Calculated properties

At the hybrid DFT (HSE06) level, the (110) surface of Nb5Te4 [I4/m, #87] (21.8 Å thick film) shows a workfunction of 3.91 eV.

According to DFT (LDA), the (001) surface of AgCuAu2Sn2 [Immm, #71] (20.3 Å thick film) (remark: doubtful: it includes the strain energy of another functional's geometry) has a surface formation energy of 0.97 J m⁻².

According to hybrid DFT (HSE06), the (100) surface of IrB [P4/nmm] (17.1 Å film) has a calculated E_gap of 0.00 eV.

According to SG4, a neutral Pt-on-Se antisite (site 4 of 4) in Hf3PtSe8 [P-3m1, #164] (48-atom simulation cell) has a calculated width of the largest electronic gap close to EF of 0.242 eV and a calculated occupied-unoccupied gap of 0.242 eV.